DFT results

* TaF adsorbed on Al-terminated Al3Ta(110) precovered with 9.3 C per nm², 1.4 nm² cell: r2SCAN+rVV10//rev-vdW-DF2 (remark: the same calculation in rev-vdW-DF2 missed its lab check on clean surfaces; the surface itself rearranges; the layer rearranges into a lower form than its reference; an adsorbed state may be short-lived; the layer has a lower arrangement that the search missed; the search may have missed a lower arrangement of the layer; may include a further rebuilding of the surface) formation energy (against Ta(s), HF(g) and H2(g)) -2.48 eV, change in adsorption energy from the clean surface (positive if weaker) -2.26 eV
* CHCHCHCHC on the θ-CuAl₂(101) surface terminated by Al and Cu: r2SCAN+rVV10//rev-vdW-DF2 (remark: the same calculation in rev-vdW-DF2 missed its lab check) formation energy (against CH4(g) and H2(g)) 7.06 eV
* SiHCl₂ adsorbed at Co/Si-terminated CoSi(100) with 1.3 nm⁻² of pre-adsorbed iPr-amd, 1.56 nm² cell, iPr-amd: N,N'-diisopropylacetamidinate: optB88-vdW//rev-vdW-DF2 (remark: the same calculation in rev-vdW-DF2 missed its lab check on clean surfaces) formation energy (against HCl(g), SiH4(g) and H2(g)) -3.28 eV
* interstitial Zn near the a-SiO₂/a-InGaZnO₄ interface in structure model 2, 0.7 Å into the amorphous SiO2 from interface 1, bonded to 4 O at charge +2, bonded to 4 O at charge 0, Fermi level at the VBM of amorphous InGaZnO4, against hcp Zn: r2SCAN (remark: one site in one model; not converged with the cell's size; not checked against measurements) formation energy (charge +1) -1.42 eV
* interstitial hydrogen near the 4H-SiC(0001)/Al₂O₃ interface, 4.6 Å into the amorphous Al2O3 from interface 2, the C face, (000-1), of 4H-SiC against Al2O3, bonded to 1 O at charge +1, bonded to 1 O at charge -1, Fermi level at the VBM of 4H-SiC, against H2 molecules: HSE06 (remark: one site in one model; not converged with the cell's size; not checked against measurements) formation energy (charge +1) -0.57 eV
* CH₂OH on Mo(321) with 2.7 preadsorbed CH₂CHCH₂ per nm², slab cell with a surface area of 1.11 nm²: optB88-vdW//rev-vdW-DF2 (remark: the same calculation in rev-vdW-DF2 missed its lab check on clean surfaces) formation energy (against CH4(g), H2O(g) and H2(g)) 0.61 eV, change in adsorption energy from the clean surface (positive if weaker) 0.33 eV
* Co(CH3N(CH3)CH2CHN(CH3)CH3)Cl2 adsorbed on Co/Si-terminated CoSi2(110): optB88-vdW//rev-vdW-DF2 (remark: the same calculation in rev-vdW-DF2 missed its lab check; some starts fell apart, so it may be short-lived) formation energy (against Co(s), CH4(g), NH3(g), HCl(g) and H2(g)) 2.74 eV
* adsorbed H atom on the Al-terminated RuAl(100) surface precovered with 3.7 N(CH₃)₂/nm², slab cell with a surface area of 1.07 nm²: optB88-vdW//rev-vdW-DF2 (remark: the same calculation in rev-vdW-DF2 missed its lab check on clean surfaces; the layer has a lower arrangement that the search missed) formation energy (against H2(g)) -0.18 eV, change in adsorption energy from the clean surface (positive if weaker) 0.07 eV